When wurtzite-structure GaN with 6.25% cation-site occupancy by germanium and 2.08% charge-compensating metal-site vacancies (stress-free, one quasi-random Ga44Ge3N48 cell, single domain) is calculated with DFT-HSE06 (remark: not checked against measurements), the piezoelectric stress coefficient e33 is 0.79 C m⁻², the piezoelectric stress coefficient e31 is -0.40 C m⁻², the piezoelectric stress coefficient e15 is -0.30 C m⁻² and the clamped-film piezoelectric coefficient e31,f is -0.59 C m⁻².
We ran DFT-r2SCAN on cation-codoped polar orthorhombic ZrO₂ containing Y (6.25% of cation sites) and Nb (6.25% of cation sites) (stress-free, one quasi-random Zr28Y2Nb2O64 cell, single domain, axis 1 the long one and 3 along the polarization as counted from fluorite) (remark: not checked against measurements) and found that its piezoelectric stress coefficient e33 is -1.59 C m⁻², its piezoelectric stress coefficient e31 is -2.21 C m⁻², its piezoelectric stress coefficient e32 is -2.00 C m⁻², its piezoelectric stress coefficient e15 is -0.33 C m⁻² and its piezoelectric stress coefficient e24 is 0.80 C m⁻².
When aluminum-doped HfO₂ in the polar Pca2_1 phase, Al on 12.5% of cation sites with compensating V_O on 3.12% of O sites ((001) film at -2% biaxial strain, one quasi-random Hf28Al4O62 cell, single domain, axis 1 the long one and 3 along the polarization as counted from fluorite) is calculated with DFT-PBEsol (remark: not checked against measurements; a more distorted form of the stress-free polar phase is lower), the piezoelectric stress coefficient e33 is -1.71 C m⁻², the piezoelectric stress coefficient e31 is -1.37 C m⁻², the piezoelectric stress coefficient e32 is -1.65 C m⁻², the piezoelectric stress coefficient e15 is -0.07 C m⁻² and the piezoelectric stress coefficient e24 is 0.55 C m⁻².
We ran r2SCAN+rVV10 on orthorhombic Pca2₁ HfO₂ with Si on 12.5% of cation sites, the dopants ordered in consecutive neighbouring cation planes perpendicular to the polar phase's a axis (stress-free, Hf28Si4O64 cell, single domain, axis 1 the long one and 3 along the polarization as counted from fluorite) (remark: not checked against measurements) and found that its piezoelectric stress coefficient e33 is -1.22 C m⁻², its piezoelectric stress coefficient e31 is -1.38 C m⁻², its piezoelectric stress coefficient e32 is -1.26 C m⁻², its piezoelectric stress coefficient e15 is -0.22 C m⁻² and its piezoelectric stress coefficient e24 is 0.76 C m⁻².
When Sn-substituted Pca2₁ HfO₂, 12.5% of cation sites (stress-free, one quasi-random Hf28Sn4O64 cell, single domain, axis 1 the long one and 3 along the polarization as counted from fluorite) is calculated with DFT (LDA) (remark: not checked against measurements), the piezoelectric stress coefficient e33 is -1.75 C m⁻², the piezoelectric stress coefficient e31 is -1.88 C m⁻², the piezoelectric stress coefficient e32 is -1.48 C m⁻², the piezoelectric stress coefficient e15 is -0.25 C m⁻² and the piezoelectric stress coefficient e24 is 0.56 C m⁻².
We ran DFT-PBEsol on wurtzite-structure AlN containing 8.33 at.% zinc and 8.33 at.% silicon relative to total cations ((0001) film at +1% biaxial strain, one quasi-random Al40Zn4Si4N48 cell, single domain) (remark: not checked against measurements) and found that its piezoelectric stress coefficient e33 is 1.68 C m⁻², its piezoelectric stress coefficient e31 is -0.55 C m⁻², its piezoelectric stress coefficient e15 is -0.27 C m⁻² and its clamped-film piezoelectric coefficient e31,f is -1.10 C m⁻².
We ran DFT-r2SCAN on cation-codoped polar orthorhombic Hf₀.₅Zr₀.₅O₂ containing Y (6.25% of cation sites) and Ta (6.25% of cation sites) ((001) film at 0% biaxial strain, one quasi-random Hf14Zr14Y2Ta2O64 cell, single domain, axis 1 the long one and 3 along the polarization as counted from fluorite) (remark: not checked against measurements) and found that its piezoelectric stress coefficient e33 is -1.41 C m⁻², its piezoelectric stress coefficient e31 is -2.00 C m⁻², its piezoelectric stress coefficient e32 is -1.65 C m⁻², its piezoelectric stress coefficient e15 is -0.31 C m⁻² and its piezoelectric stress coefficient e24 is 0.70 C m⁻².
We ran DFT (LDA) on wurtzite-structure GaN containing 8.33 at.% zinc and 8.33 at.% zirconium relative to total cations ((0001) film at 0% biaxial strain, one quasi-random Ga40Zn4Zr4N48 cell, single domain) (remark: not checked against measurements) and found that its piezoelectric stress coefficient e33 is 1.27 C m⁻², its piezoelectric stress coefficient e31 is -0.55 C m⁻², its piezoelectric stress coefficient e15 is -0.32 C m⁻² and its clamped-film piezoelectric coefficient e31,f is -0.97 C m⁻².
We ran DFT-HSE06 on wurtzite-structure GaN containing 16.7 at.% zinc and 16.7 at.% hafnium relative to total cations (stress-free, one quasi-random Ga32Zn8Hf8N48 cell, single domain) (remark: not checked against measurements) and found that its piezoelectric stress coefficient e33 is 1.54 C m⁻², its piezoelectric stress coefficient e31 is -0.49 C m⁻², its piezoelectric stress coefficient e15 is -0.25 C m⁻² and its clamped-film piezoelectric coefficient e31,f is -1.13 C m⁻².
We ran DFT-PBEsol on aluminum-doped ZrO₂ in the polar Pca2_1 phase, Al on 6.25% of cation sites with compensating V_O on 1.56% of O sites ((001) film at -2% biaxial strain, one quasi-random Zr30Al2O63 cell, single domain, axis 1 the long one and 3 along the polarization as counted from fluorite) (remark: not checked against measurements; functionals disagree widely) and found that its piezoelectric stress coefficient e33 is -0.49 C m⁻².
We ran DFT (LDA) on polar orthorhombic (Pca21) Hf0.5Zr0.5O2 with Ce on 6.25% of the cation sites ((001) film at 0% biaxial strain, one quasi-random Hf15Zr15Ce2O64 cell, single domain, axis 1 the long one and 3 along the polarization as counted from fluorite) (remark: not checked against measurements) and found that its piezoelectric stress coefficient e33 is -1.70 C m⁻², its piezoelectric stress coefficient e31 is -1.17 C m⁻², its piezoelectric stress coefficient e32 is -1.53 C m⁻², its piezoelectric stress coefficient e15 is -0.12 C m⁻² and its piezoelectric stress coefficient e24 is 0.75 C m⁻².
When wurtzite-structure Al₀.₇₅Sc₀.₂₅N containing 2.08 at.% calcium and 2.08 at.% silicon relative to total cations (stress-free, one quasi-random Al34Sc12SiCaN48 cell, single domain) is calculated with r2SCAN+rVV10 (remark: not checked against measurements), the piezoelectric stress coefficient e33 is 2.15 C m⁻², the piezoelectric stress coefficient e31 is -0.68 C m⁻², the piezoelectric stress coefficient e15 is -0.31 C m⁻² and the clamped-film piezoelectric coefficient e31,f is -1.78 C m⁻².